Calculated properties

Task: estimate the MACE-MPA-0 (machine-learned potential) result for La2GeTiO6 (R-3, #148).
Answer: elastic constant C44 23.32 GPa, Poisson's ratio (Hill average) 0.376, longitudinal speed of sound in a polycrystal 5.347 km/s, transverse speed of sound in a polycrystal 2.382 km/s and elastic Debye temperature 334.4 K

Q: What does EAM (force field) give for TiCo2Ni (P4/mmm, #123)?
A: The elastic constant C44 is 87.16 GPa, the Poisson's ratio (Hill average) is 0.333, the longitudinal speed of sound in a polycrystal is 5.428 km/s, the transverse speed of sound in a polycrystal is 2.714 km/s and the elastic Debye temperature is 390.6 K.

Task: estimate the SevenNet-0 (machine-learned potential) result for TaRhPtPd (I-4m2, #119).
Answer: elastic constant C44 70.81 GPa, Poisson's ratio (Hill average) 0.401, longitudinal speed of sound in a polycrystal 4.383 km/s, transverse speed of sound in a polycrystal 1.786 km/s and elastic Debye temperature 241.3 K

Task: estimate the MACE-MPA-0 (machine-learned potential) result for PdNi2In (P4/mmm, #123).
Answer: elastic constant C44 82.63 GPa, Poisson's ratio (Hill average) 0.317, longitudinal speed of sound in a polycrystal 4.694 km/s, transverse speed of sound in a polycrystal 2.432 km/s and elastic Debye temperature 334.1 K

Task: estimate the PET-MAD-S 1.6 (machine-learned potential) result for Zr2VMo2 (R-3m, #166).
Answer: elastic constant C44 44.13 GPa, Poisson's ratio (Hill average) 0.386, longitudinal speed of sound in a polycrystal 4.755 km/s, transverse speed of sound in a polycrystal 2.052 km/s and elastic Debye temperature 264.9 K

Task: estimate the MACE-MPA-0 (machine-learned potential) result for Zr2CoRh (P4/mmm, #123).
Answer: elastic constant C44 31.95 GPa, Poisson's ratio (Hill average) 0.398, longitudinal speed of sound in a polycrystal 4.682 km/s, transverse speed of sound in a polycrystal 1.925 km/s and elastic Debye temperature 251.4 K

Q: What does SevenNet-0 (machine-learned potential) give for Ba3GeSn2O9 (P-3m1, #164)?
A: The elastic constant C44 is 80.76 GPa, the Poisson's ratio (Hill average) is 0.237, the longitudinal speed of sound in a polycrystal is 6.021 km/s, the transverse speed of sound in a polycrystal is 3.535 km/s and the elastic Debye temperature is 485.3 K.

Q: What does MACE-MPA-0 (machine-learned potential) give for K2ScInCl6 (R-3, #148)?
A: The elastic constant C44 is 6.50 GPa, the highest zone-centre vibration of the computed cell is 252.3 cm⁻¹, the Poisson's ratio (Hill average) is 0.325, the longitudinal speed of sound in a polycrystal is 3.176 km/s, the transverse speed of sound in a polycrystal is 1.618 km/s and the elastic Debye temperature is 169.4 K.

Task: estimate the MACE-MPA-0 (machine-learned potential) result for In4AlAs5 (R3m, #160).
Answer: elastic constant C44 18.94 GPa, Poisson's ratio (Hill average) 0.323, Vickers hardness (empirical estimate) 3.324 GPa, longitudinal speed of sound in a polycrystal 4.082 km/s, transverse speed of sound in a polycrystal 2.089 km/s and elastic Debye temperature 228.5 K

Task: estimate the PET-OMAD-S (machine-learned potential) result for Al2CO (P-4m2, #115).
Answer: elastic constant C44 113.0 GPa, Poisson's ratio (Hill average) 0.299, longitudinal speed of sound in a polycrystal 8.536 km/s, transverse speed of sound in a polycrystal 4.567 km/s and elastic Debye temperature 681.9 K

Q: What does DFT-PBEsol give for LiTaOsGe (F-43m, #216)?
A: The elastic constant C44 is 131.6 GPa, the Poisson's ratio (Hill average) is 0.309, the longitudinal speed of sound in a polycrystal is 4.957 km/s, the transverse speed of sound in a polycrystal is 2.604 km/s and the elastic Debye temperature is 358.6 K.

Task: estimate the DFT-PBEsol result for In3Al3PSb5 (P3m1).
Answer: elastic constant C44 19.99 GPa, Poisson's ratio (Hill average) 0.295, Vickers hardness (empirical estimate) 3.648 GPa, longitudinal speed of sound in a polycrystal 4.130 km/s, transverse speed of sound in a polycrystal 2.228 km/s and elastic Debye temperature 237.5 K

Q: What does PET-OMAD-S (machine-learned potential) give for Cd4MgSe5 (I-4m2, #119)?
A: The elastic constant C44 is 20.55 GPa, the Poisson's ratio (Hill average) is 0.371, the longitudinal speed of sound in a polycrystal is 3.623 km/s, the transverse speed of sound in a polycrystal is 1.639 km/s and the elastic Debye temperature is 181.7 K.

Q: What does SevenNet-0 (machine-learned potential) give for CaY2InC (P4/mmm)?
A: The elastic constant C44 is 29.28 GPa, the Poisson's ratio (Hill average) is 0.277, the longitudinal speed of sound in a polycrystal is 4.883 km/s, the transverse speed of sound in a polycrystal is 2.711 km/s and the elastic Debye temperature is 310.3 K.

Task: estimate the PET-OMat-S (machine-learned potential) result for La5YAu4Hg2 (I4mm, #107).
Answer: elastic constant C44 15.95 GPa, Poisson's ratio (Hill average) 0.360, longitudinal speed of sound in a polycrystal 2.937 km/s, transverse speed of sound in a polycrystal 1.374 km/s and elastic Debye temperature 152.7 K

Q: What does SevenNet-0 (machine-learned potential) give for Ni3In2Bi (P6/mmm)?
A: The elastic constant C44 is 25.83 GPa, the Poisson's ratio (Hill average) is 0.385, the longitudinal speed of sound in a polycrystal is 3.922 km/s, the transverse speed of sound in a polycrystal is 1.694 km/s and the elastic Debye temperature is 216.9 K.

Task: estimate the PET-MAD-S 1.6 (machine-learned potential) result for Ga5AlP3Sb3 (P3m1).
Answer: elastic constant C44 34.33 GPa, Poisson's ratio (Hill average) 0.248, Vickers hardness (empirical estimate) 5.700 GPa, longitudinal speed of sound in a polycrystal 4.884 km/s, transverse speed of sound in a polycrystal 2.826 km/s and elastic Debye temperature 321.9 K

Q: What does PET-OMat-S+D3(BJ) (machine-learned potential) give for RbHCl2 (I4/mcm, #140)?
A: The elastic constant C44 is 5.96 GPa, the highest zone-centre vibration of the computed cell is 919.1 cm⁻¹, the Poisson's ratio (Hill average) is 0.287, the longitudinal speed of sound in a polycrystal is 3.109 km/s, the transverse speed of sound in a polycrystal is 1.699 km/s and the elastic Debye temperature is 190.2 K.

Q: What does PET-OMat-S (machine-learned potential) give for Ti5WGa2 (I4/mmm, #139)?
A: The elastic constant C44 is 76.75 GPa, the Poisson's ratio (Hill average) is 0.335, the longitudinal speed of sound in a polycrystal is 5.133 km/s, the transverse speed of sound in a polycrystal is 2.558 km/s and the elastic Debye temperature is 337.7 K.

Task: estimate the SevenNet-l3i5 (machine-learned potential) result for NbRhNi2 (P4/mmm, #123).
Answer: elastic constant C44 84.29 GPa, Poisson's ratio (Hill average) 0.379, longitudinal speed of sound in a polycrystal 5.661 km/s, transverse speed of sound in a polycrystal 2.501 km/s and elastic Debye temperature 353.3 K

Task: estimate the PET-OMAD-S (machine-learned potential) result for ZrTi2Al4 (I4/mmm, #139).
Answer: elastic constant C44 64.49 GPa, Poisson's ratio (Hill average) 0.239, longitudinal speed of sound in a polycrystal 6.689 km/s, transverse speed of sound in a polycrystal 3.915 km/s and elastic Debye temperature 503.9 K

Q: What does PET-OMat-S (machine-learned potential) give for FePt2Cd (P4/mmm, #123)?
A: The elastic constant C44 is 65.12 GPa, the Poisson's ratio (Hill average) is 0.338, the longitudinal speed of sound in a polycrystal is 3.948 km/s, the transverse speed of sound in a polycrystal is 1.951 km/s and the elastic Debye temperature is 259.8 K.

Task: estimate the PET-MAD-S 1.6 (machine-learned potential) result for Sc4HfRu (P4/mmm, #123).
Answer: elastic constant C44 42.76 GPa, Poisson's ratio (Hill average) 0.259, longitudinal speed of sound in a polycrystal 4.377 km/s, transverse speed of sound in a polycrystal 2.495 km/s and elastic Debye temperature 295.6 K

Task: estimate the PET-OMat-S (machine-learned potential) result for TiTaZrAl5 (P4/mmm).
Answer: elastic constant C44 81.98 GPa, Poisson's ratio (Hill average) 0.267, longitudinal speed of sound in a polycrystal 5.956 km/s, transverse speed of sound in a polycrystal 3.359 km/s and elastic Debye temperature 432.6 K